First-principles data

CaIrP (Pmc2₁, no. 26) by r²SCAN => interband ε2 (0.5 eV) 53, interband ε2 (0.75 eV) 23, interband ε2 (1 eV) 11, interband ε2 (1.25 eV) 8.8, interband ε2 (1.5 eV) 13, interband ε2 (2 eV) 9.1
ScPd₅Sn (P4/mmm, no. 123) by r²SCAN => formation energy -0.71 eV per atom